Task: estimate the HSE06 result for an interstitial iron atom ($\mathrm{Fe_{i}}$) in Zn$_4$SeS$_3$ in P-43m, No. 215 (alloy with an ordered atomic arrangement).
Answer: distance between Fe and its nearest neighbor S in the +2 charge state 2.33 Å, distance between Fe and its nearest neighbor S in the +1 charge state 2.35 Å and distance between Fe and its nearest neighbor S in the 0 charge state 2.32 Å

Task: estimate the optB88-vdW//rev-vdW-DF2 result for the reaction Ir(C2H4)2(Cp)* + H* → Ir(C2H4)2* + CpH* on Ir(100) (remark: this method puts whole depositions too far uphill; a bond is so stretched that an adsorbate may be little more than its pieces).
Answer: energy of reaction with all species adsorbed separately -3.39 eV

Q: What does r²SCAN on HSE06 geometries give for a lanthanum dopant on a zirconium site ($\mathrm{La_{Zr}}$) in zircon (ZrSiO$_4$) (charge 0, spin 1/2, about C1 symmetry, nucleus: O with 1 Si at 1.59 Å, 1 Zr at 2.13 Å and 1 La at 2.46 Å, 2.43 Å from the atom with the most spin) (remark: the defect's images may have set the spin's place)?
A: The nuclear quadrupole coupling constant of ¹⁷O is 3.43 MHz and the integrated spin magnetization in the atom's Voronoi volume is 0.102 electrons.

Q: What does r²SCAN+rVV10 give for the band of the Hf-O stretch of OH bonded to Hf (the 3rd highest in wavenumber of 3 such; 2 modes per cell) at the reacting site after the step O-HfCl(OH)2* + H2O → O-Hf(OH)3* + HCl (earlier: HfCl4 binds at O-H and loses Cl as HCl, then H2O replaces the grafted group's Cl with OH, releasing HCl (twice)) on α-cristobalite SiO2(101) with 4.9 single silanols per nm² (1.6 nm² cell) (remark: the product may have lower forms; less sure, as it couples to atoms that were held)?
A: The participation of the named motion in the band is 61 %.